Simulation summary

## Y3Sc5S8 (R-3m, rhombohedral), In at the Sc position (In(Sc)) (site 1 of 3), 1 in 10
PET-OMat-S (machine-learned potential) results
energy of substitution: 2.86 eV

## InGeO3 (P-31m, trigonal), As at the Ge position (As(Ge)), 1 in 6
r2SCAN results
energy of substitution: 2.27 eV

## Na2TlInS4 (P2/m, monoclinic), As at the S position (As(S)) (next to 2 In, 3 Na and 1 Tl), 1 in 16
vdW-DF-cx results
remark: doubtful: it includes the strain energy of another functional's geometry
energy of substitution: 2.50 eV

## AgAlO2 (P63/mmc, hexagonal), Se at the O position (Se(O)), 1 in 16
PBEsol results
energy of substitution: 5.18 eV

## Hf2ZnC (P63/mmc, hexagonal), Si at the C position (Si(C)), 1 in 8
r2SCAN+SOC results
remark: doubtful: it includes the strain energy of another functional's geometry
energy of substitution: 3.29 eV

## post-perovskite MgGeO3 (Cmcm, orthorhombic), Si at the O position (Si(O)) (4-fold site), 1 in 30
rSCAN results
remark: doubtful: it includes the strain energy of another functional's geometry
energy of substitution: 8.92 eV

## PdSnSe4 (C2/m), As substituting for Se (next to 2 Pd and 1 Sn), 1 in 24
PET-OMat-S+D3(BJ) (machine-learned potential) results
energy of substitution: 0.72 eV

## HfTi3Al2C2 (P3m1), Mg substituting for Ti (site 3 of 3), 1 in 12
MS1 results
energy of substitution: 2.36 eV

## VWCr2 (P4/mmm, tetragonal), Zr at the W position (Zr(W)), 1 in 8
PBEsol results
energy of substitution: 1.08 eV

## A15 Nb3Te, I at the Te position (I(Te)), 1 in 8
optB88-vdW results
remark: doubtful: it includes the strain energy of another functional's geometry
energy of substitution: 1.81 eV

## LaCoC2 (Amm2, orthorhombic), Ru at the Co position (Ru(Co)), 1 in 8
HSE06 results
energy of substitution: 0.04 eV

## Ba2RhAgN (P4/mmm), P substituting for N, 1 in 6
r2SCAN+rVV10 results
energy of substitution: 0.11 eV

## LaCoIn5 (P4/mmm, tetragonal), Sr at the La position (Sr(La)), 1 in 4
AM05 results
remark: doubtful: it includes the strain energy of another functional's geometry
energy of substitution: 0.86 eV

## 2H-TaSe2 (P63/mmc, hexagonal), Te at the Ta position (Te(Ta)), 1 in 8
rMS-RPBEl results
remark: doubtful: it includes the strain energy of another functional's geometry
energy of substitution: 3.67 eV

## Ti5Co4Pd (P4/mmm, tetragonal), Zn at the Co position (Zn(Co)) (13-fold site), 1 in 16
BEEF-vdW results
remark: doubtful: it includes the strain energy of another functional's geometry
energy of substitution: 0.70 eV

## AgGa2Se4 (P-42m, tetragonal), Au at the Ag position (Au(Ag)), 1 in 4
HSE06 results
energy of substitution: 0.35 eV

## LaPdNi3B (P6/mmm, hexagonal), Co at the Ni position (Co(Ni)), 1 in 18
HSE06 results
energy of substitution: 0.83 eV

## TiMoB4 (P6/mmm), C substituting for B, 1 in 16
HSE06 results
energy of substitution: 2.35 eV

## RuNi4Al5 (P4/mmm, tetragonal), Pb at the Al position (Pb(Al)) (site 3 of 3), 1 in 20
r2SCAN results
energy of substitution: 3.05 eV

## HfTi4NbN6 (P3m1, trigonal), Bi at the Ti position (Bi(Ti)) (site 1 of 4), 1 in 16
r2SCAN results
remark: doubtful: the cells may differ in a second way, such as a distortion that only some of them made, so their differences needn't come from the stated change
energy of substitution: 9.17 eV

## Sr3CaF8 (I4/mmm, tetragonal), Bi at the Ca position (Bi(Ca)), 1 in 4
PBEsol results
energy of substitution: 7.59 eV

## Ti5TaAl6 (Cmmm, orthorhombic), Zr at the Ti position (Zr(Ti)) (next to 8 Al, 1 Ta and 3 Ti), 1 in 15
r2SCAN results
energy of substitution: 0.12 eV

## La2Au7Al3 (P2/m), Pb substituting for Al (next to 2 Al and 6 Au), 1 in 6
r2SCAN results
energy of substitution: 0.89 eV

## Sr2CuO2Cl (R-3m, rhombohedral), N at the O position (N(O)), 1 in 8
SevenNet-l3i5+D3(BJ) (machine-learned potential) results
energy of substitution: 4.33 eV

## Sr5Ga2Al3Sn (P-6m2), Pb substituting for Ga, 1 in 6
PBEsol results
energy of substitution: 0.07 eV

## ScTaN2 (P63/mmc), Sb substituting for Sc, 1 in 8
PBEsol results
remark: doubtful
energy of substitution: 7.85 eV

## Ti2Mo3Si4 (P21/c, monoclinic), As at the Si position (As(Si)) (next to 4 Mo, 1 Si and 4 Ti), 1 in 16
r2SCAN results
energy of substitution: 0.55 eV

## PtPd3Bi8 (R-3, rhombohedral), Ge at the Bi position (Ge(Bi)) (next to 1 Bi and 3 Pd), 1 in 16
r2SCAN+SOC results
remark: doubtful: it includes the strain energy of another functional's geometry
energy of substitution: 0.44 eV

## In4N2AsSb (Pmm2, orthorhombic), S at the As position (S(As)), 1 in 4
r2SCAN results
energy of substitution: -1.12 eV

## Cu2ZnGeTe4 (I-4), Cl substituting for Te, 1 in 16
PET-MAD-S 1.6 (machine-learned potential) results
energy of substitution: -0.34 eV

## MgRhSb (F-43m), Ca substituting for Mg, 1 in 8
optB88-vdW results
remark: doubtful: it includes the strain energy of another functional's geometry
energy of substitution: -0.82 eV

## VNi2Al (Fm-3m), Cu substituting for Ni, 1 in 16
HSE06 results
energy of substitution: 0.61 eV